According to a mean-field microkinetic model on RPBE//rev-vdW-DF2 (worse than guessing on published processes), Cu-on-Cu(111) thermal ALD, [Cu(Me-amd)]2 pulse then HCHO pulse (doses: 10 Pa for 2 s then 100 Pa for 10 s, with 5 s purges, Me-amd: N,N'-dimethylacetamidinate) (remark: this model missed its lab check; the precursor already loosens a ligand as it lands; the model has no sink for the precursor's carbon, so any that stays limits growth; no growth of Cu; that may be false, as this functional puts deposition too far uphill) has a net Cu deposition per ALD cycle at 100 °C of 0.00 atoms/nm², a net Cu deposition per ALD cycle at 200 °C of 0.00 atoms/nm², a net Cu deposition per ALD cycle at 300 °C of 0.00 atoms/nm² and a net Cu deposition per ALD cycle at 400 °C of 0.12 atoms/nm².